A Ge atom occupying a Bi lattice site (8-fold site) in BaCaZnBi2 in Cmc21 (substituted fraction x = 1/12) was studied in DFT (PBEsol), where its substitution energy E_sub equals 0.67 eV.
Nb substituting for Ti in TiSi2 in P3212 (1 in 9) was studied in r2SCAN meta-GGA, where its substitution energy E_sub equals -0.15 eV.
Within DFT (PBEsol), a Si atom occupying a Sn lattice site (site 2 of 2) in BeCdSn2As4 in I-4 (substituted fraction x = 1/8) is found to have a substitution energy E_sub of -0.06 eV.
Within DFT (PBEsol), a W atom occupying a Ta lattice site in Ta2Pd3 in I4/mmm (substituted fraction x = 1/10) is found to have a substitution energy E_sub of 0.63 eV.
Within MACE-MPA-0 (machine-learned potential), a Ga atom occupying an Al lattice site (4-fold site) in Ba5Al5Sn in P-6m2 (substituted fraction x = 1/20) is found to have a substitution energy E_sub of -0.27 eV.
A Bi atom occupying a Si lattice site in SiSb4Te7 in P-3m1 (substituted fraction x = 1/4) was studied in optPBE-vdW, where its substitution energy E_sub equals -0.35 eV.
Within DFT (PBEsol), a W atom occupying a Pb lattice site in lead(IV) oxide in Pnma (substituted fraction x = 1/8) is found to have a substitution energy E_sub of -5.48 eV.
Within MACE-MPA-0 (machine-learned potential), Ag substituting for Au in LaAu2Ge2 in I4/mmm (1 in 10) is found to have a substitution energy E_sub of 0.22 eV.
A Pt atom occupying an Ir lattice site (site 2 of 2) in SrIr2P2 in P32 (substituted fraction x = 1/18) was studied in optB88-vdW (remark: doubtful: it includes the strain energy of another functional's geometry), where its substitution energy E_sub equals 0.35 eV.
Within r2SCAN meta-GGA, Pt substituting for Ag in Y2RuAgC in P4/mmm (1 in 6) is found to have a substitution energy E_sub of -1.31 eV.
Within r²SCAN+rVV10, a B atom occupying a Ga lattice site in In3GaN4 in P-4m2 (substituted fraction x = 1/8) is found to have a substitution energy E_sub of 1.43 eV.
Within r²SCAN+D3(BJ), a Ti atom occupying a Sc lattice site in Sc2S2Se in Immm (substituted fraction x = 1/18) is found to have a substitution energy E_sub of 1.95 eV.
Within DFT (PBEsol), a Mn atom occupying a Mg lattice site in MgLa5Sc2 in I4mm (substituted fraction x = 1/4) is found to have a substitution energy E_sub of 1.30 eV.
An Al atom occupying a Ga lattice site (site 3 of 4) in Mg2ZnGa9 in P4/mmm (substituted fraction x = 1/18) was studied in DFT (PBEsol), where its substitution energy E_sub equals 0.15 eV.
Within DFT-LDA, a S atom occupying an O lattice site in CsRb2IrO4 in I-4m2 (substituted fraction x = 1/16) (remark: doubtful: it includes the strain energy of another functional's geometry) is found to have a substitution energy E_sub of 2.51 eV.
Within BEEF-vdW, Pb substituting for Sb (next to 6 Se) in ScSbSe2Te in P1 (1 in 6) (remark: doubtful: it includes the strain energy of another functional's geometry) is found to have a substitution energy E_sub of -0.14 eV.